DFT results

Formula  Case  Theory  Remark  Harmonic frequency ω [cm⁻¹]
(101) surface of α-cristobalite SiO2 with 4.9 Q³ silanols/nm²  loss peak (mostly the C-H stretch of CH bonded to two C and Ru) in the infrared difference spectrum (after less before, reacting groups only, field normal to the surface, 20 cm-1 line width) of the step O-Ru(EtCp)* + N2H4 → O-Ru(NHNH2)* + EtCpH (earlier: Ru(EtCp)(dmpd) binds at O-H and loses dmpd as Hdmpd; dmpd = 2,4-dimethylpentadienyl), 1.6 nm² cell  r2SCAN+rVV10  such values missed their lab check in r2SCAN+rVV10; the product may have lower forms  3213